When Mg2PtSi2 in P4/mbm is calculated with DFT-PBEsol, the density of states within about 0.2 eV of the Fermi level is 0.266 states/eV per atom.

We ran optB88-vdW on ordered Ga0.8Al0.2N in I-4m2 and found that its volume is 12 Å³ per atom.